Simulation summary

LDA predicts that a neutral Hf vacancy in CsRbAg2HfSe4 [P2] (36-atom cell, from the pure elements) (remark: doubtful: it includes the strain energy of another functional's geometry) has an E_f of 6.7 eV. r2SCAN+D3(BJ) gives Y3Pd2 [P4/mbm] a cell volume per atom of 24 Å^3/atom.